First-principles data

tetragonal Hf2TiC3 in No. 139, boron substituting for carbon (B_{C}) (next to 5 Hf and 1 Ti), 1 in 15 by optB86b-vdW => N(E) within ~0.4 eV of E_F 0.183 states/eV per atom
rhombohedral TiTaSi2 in No. 166, zirconium substituting for tantalum (Zr_{Ta}), 25% Zr by PBE => N(E) within ~0.4 eV of E_F 0.518 states/eV per atom
triclinic W2MoGeSi5 in No. 1, aluminum substituting for germanium (Al_{Ge}), 1 in 4 by r2SCAN+SOC => N(E) within ~0.4 eV of E_F 0.143 states/eV per atom
vanadium aluminium carbide MAX phase in No. 194, tin substituting for aluminum (Sn_{Al}), 1 in 8 by PBEsol => N(E) within ~0.4 eV of E_F 0.568 states/eV per atom
orthorhombic TiMo7 in No. 65, niobium substituting for molybdenum (Nb_{Mo}) (site 1 of 4), 14.3% Nb by LDA => N(E) within ~0.4 eV of E_F 0.645 states/eV per atom
rocksalt hafnium(III) nitride in No. 225 by PBE => N(E) within ~0.4 eV of E_F 0.281 states/eV per atom
cubic YHg in No. 221 by r2SCAN => N(E) within ~0.4 eV of E_F 0.769 states/eV per atom
trigonal InGa2Bi3 in No. 156, neutral vacancy on the bismuth sublattice (V_{Bi}) (next to 4 Ga), 24-atom cell by PBE => N(E) within ~0.4 eV of E_F 0.259 states/eV per atom
cubic MgMn in No. 221, copper substituting for manganese (Cu_{Mn}), 1 in 16 by r2SCAN => N(E) within ~0.4 eV of E_F 0.386 states/eV per atom, spin polarisation of the electronic states near the Fermi level 3.29 %, total spin moment per cell 4.319 μ_B, highest spin moment of any atom 4.115 μ_B
O'3-sodium nickel dioxide in No. 12, neutral vacancy on the oxygen sublattice (V_{O}), 36-atom cell by PBEsol => N(E) within ~0.4 eV of E_F 0.309 states/eV per atom, spin polarisation of the electronic states near the Fermi level 39.82 %, total spin moment per cell 8.286 μ_B, highest spin moment of any atom 0.945 μ_B
cubic MnZn in No. 221, neutral manganese-on-zinc antisite (Mn_{Zn}), 32-atom cell by r2SCAN => N(E) within ~0.4 eV of E_F 0.538 states/eV per atom, spin polarisation of the electronic states near the Fermi level -30.44 %, total spin moment per cell 54.64 μ_B, highest spin moment of any atom 3.560 μ_B
Ga4As3N in P-43m, neutral As-on-Ga antisite, 32-atom cell by PBE (remark: doubtful) => N(E) within ~0.4 eV of E_F 0.070 states/eV per atom
rhombohedral Ti8C5 in No. 166, nitrogen substituting for carbon (N_{C}) (site 2 of 3), 1 in 10 by PBEsol => N(E) within ~0.4 eV of E_F 0.473 states/eV per atom
NbPS in Immm by PBE (remark: doubtful) => N(E) within ~0.4 eV of E_F 0.517 states/eV per atom
orthorhombic CuAlSnO4 in No. 74, nitrogen substituting for oxygen (N_{O}) (2-fold site), 12.5% N by PBEsol => N(E) within ~0.4 eV of E_F 0.229 states/eV per atom, spin polarisation of the electronic states near the Fermi level -50.48 %, total spin moment per cell 1.046 μ_B, highest spin moment of any atom 0.328 μ_B
tetragonal ordered Ta0.5Nb0.5Al3 in No. 123, tungsten substituting for niobium (W_{Nb}), 1 in 4 by PBE => N(E) within ~0.4 eV of E_F 0.176 states/eV per atom